With DFT (LDA), we obtain for substitutional Nb on the Mo site (NbMo) in a sheet of molybdenum ditelluride (1 in 12) a work function of 5.3 eV.
With DFT-r2SCAN, we obtain for substitutional Ni on the Co site (NiCo) in MgZrIrCo (F-43m, no. 216) (1 in 8) a lattice constant a of 6.320 Å, a mean distance from the doped site to its 8 nearest neighbours of 2.745 Å and a change in volume per atom of 1.983 %.
Calculations on La2SbSe (P4/mmm, no. 123) with optB88-vdW yield a density of states within about 0.4 eV of the Fermi level of 0.468 states/eV per atom.
With PET-MAD-S 1.6+D3(BJ) (machine-learned potential), we obtain for a sheet of N2S3Cl2 (P21) (1 layer) a cleavage energy of 0.3 J/m2.
Calculations on substitutional Gd on the Ta site (GdTa) in α-tantalum hemicarbide (P-3m1, no. 164) (1 in 18) with SCAN+rVV10 yield a density of states within about 0.4 eV of the Fermi level of 0.343 states/eV per atom, a spin polarisation near the Fermi level of -8.33 %, a net spin moment of the cell of 7.78 μB and a largest spin moment on one atom of 6.975 μB.
With HISS, we obtain for a neutral In vacancy (VIn) (site 2 of 7) in In7GaTe2Se6 (Pm, no. 6) (32-atom cell) (remark: doubtful) a net spin moment of the cell of 0.250 μB and a largest spin moment on one atom of 0.030 μB.
Calculations on GaSBr (Pmn21, no. 31) with HISS+SOC yield an electron effective mass of 0.35 m_e.
With vdW-DF2, we obtain for a two-dimensional (2D) nanosheet of SnGeBi4Se8 (Cm, no. 8) (2 layers) a theoretical band gap of 0.0 eV.
With DFT-HSE06, we obtain for Fe3Ir (R-3m, no. 166) a theoretical band gap of 0.0 eV.
Calculations on a (001) film of CaPtH4 (about 10 Å thick (on the ordered crystal's own axes), with Cl for the outermost H) with DFT (LDA) (remark: doubtful) yield a work function of 4.3 eV.
Calculations on LuB2C (Pbam, no. 55) with SG4 yield a density of states within about 0.4 eV of the Fermi level of 0.187 states/eV per atom.
Calculations on ordered GeSe0.5Te0.5 (R3m, no. 160) with vdW-DF-cx yield a hole mass (harmonic mean over directions) of 0.311 m_e.